Simulation summary

m-ZrO<sub>2</sub>, Cu-for-Zr substitution (Cu<sub>Zr</sub>), total spin moment of 0 μB in the -1 charge state and 1 μB in the -2 charge state by r2SCAN (remark: the spin is unsure; the host also self-traps holes; such energies were too low in their lab check) → vertical emission energy if radiative (hole capture at charge -2) 0.35 eV, vertical photoionization energy (hole release from charge -1) 2.19 eV
α-quartz SiO2 (P3221), Hf on Si's site next to interstitial F, net spin 1 μB at charge 0 and 0 μB at charge -1, in a metastable form at charge -1 by DD-r²SCAN (remark: such values missed their lab check) → vertical emission energy if radiative (electron capture at charge 0) 4.80 eV, vertical photoionization energy (electron release from charge -1) 8.73 eV, vertical emission energy if radiative (hole capture at charge -1) 1.85 eV, vertical photoionization energy (hole release from charge 0) 5.78 eV
β-Si<sub>3</sub>N<sub>4</sub>, Al-for-Si substitution paired with a H interstitial defect (Al<sub>Si</sub>–H<sub>i</sub>), total spin moment of 1 μB in the -1 charge state and 0 μB in the -2 charge state by DD-r²SCAN (remark: one charge is never the lowest (negative U); it has rearranged away from the named sites; the pair isn't bound at some charges; such values missed their lab check) → vertical emission energy if radiative (electron capture at charge -1) 1.36 eV, vertical photoionization energy (electron release from charge -2) 5.36 eV, vertical emission energy if radiative (hole capture at charge -2) 1.59 eV, vertical photoionization energy (hole release from charge -1) 5.59 eV
corundum (Al<sub>2</sub>O<sub>3</sub>), Zn-for-Al substitution paired with a H interstitial defect (Zn<sub>Al</sub>–H<sub>i</sub>), total spin moment of 2 μB in the +2 charge state and 1 μB in the +1 charge state by HSE06 (remark: it has rearranged away from the named sites; such energies were too low in their lab check) → vertical emission energy if radiative (electron capture at charge +2) 6.42 eV, vertical photoionization energy (hole release from charge +2) 1.69 eV